We ran r2SCAN+rVV10 on a neutral Fe vacancy in FeBr3 in R-3 (under -2.4% of biaxial strain in the (0001) plane, 32-atom cell) (remark: doubtful) and found that its total spin moment per cell is 2 μB and its maximum spin magnetic moment on a single atom is 3.826 μB.
We ran LDA (VWN) on the neutral point defect Hᵢ in LaAu₂ in Imma, #74 (24-atom simulation cell) and found that its D(E) averaged from about 0.4 eV below to about 0.4 eV above EF is 0.699 states/eV per atom.
When BaPbAlTaO₆ in F4̄3m, #216 is calculated with PBEsol, the average volume per atom is 12.3 Å3/atom.
When the point defect Hf_W (next to 10 Si) in ordered W₀.₇₅Mo₀.₂₅Ge₀.₂₅Si₁.₇₅ in Amm2, #38 (site fraction 1/6) is calculated with PBE, the substitution energy E_sub is 0.21 eV.